Calculated properties

Ag6TaVS8 (P-4m2) was studied in r2SCAN and r2SCAN+rVV10, where its static dielectric constant equals 5.4.
schafarzikite-type NiSb2O4 was studied in r2SCAN+U and HSE06, where its static dielectric constant equals 9.5.